Computed values

When chalcostibite CuSbS2 (space group Pnma) is calculated with HSE06, the net magnetic moment is 0.00 μB/atom.
We ran r2SCAN+D4 on monoclinic AuClF3P (space group No. 11) and found that its net magnetic moment is 0.00 μB/atom.
We ran r2SCAN on orthorhombic iron cobalt nitride (Fe2CoN) (space group No. 20) and found that its net magnetic moment is 0.00 μB/atom.
We ran PBE on rhombohedral Li5Cu2Al intermetallic (space group No. 166) and found that its net magnetic moment is 0.00 μB/atom.
We ran PBE on monoclinic Sr2B2O5 (distrontium diborate) (space group No. 4) and found that its net magnetic moment is 0.00 μB/atom.
We ran r2SCAN on tetragonal B2CuLiSe4 (space group No. 82) and found that its net magnetic moment is 0.00 μB/atom.
We ran PBE on B-type yttrium sesquioxide and found that its net magnetic moment is 0.00 μB/atom.
When monoclinic sodium bismuth oxide (Na3BiO4) (space group No. 13) is calculated with HSE06, the net magnetic moment is 0.00 μB/atom.
When hexagonal copper uranium chloride (Cu2UCl6) (space group No. 189) is calculated with r2SCAN+rVV10, the net magnetic moment is 0.00 μB/atom.
When triclinic CaO5SiZr (space group No. 2) is calculated with r2SCAN, the net magnetic moment is 0.00 μB/atom.
When tetragonal tantalum aluminum germanide (Ta4AlGe) (space group No. 97) is calculated with PBE, the net magnetic moment is 0.00 μB/atom.
When BaGdTh2As4 (space group R-3m) is calculated with r2SCAN+rVV10 (remark: the magnetic order is undecided), the net magnetic moment is 0.00 μB/atom.
When monoclinic H3O5V2 (space group No. 8) is calculated with r2SCAN, the net magnetic moment is 0.00 μB/atom.
When tetragonal Br4Cs2I2Sn (space group No. 139) is calculated with HSEsol, the net magnetic moment is 0.00 μB/atom.
When GaS (space group R3m) is calculated with r2SCAN, the net magnetic moment is 0.00 μB/atom.
We ran r2SCAN on rhombohedral magnesium chromium nitride (MgCrN2) (space group No. 166) and found that its net magnetic moment is 0.50 μB/atom.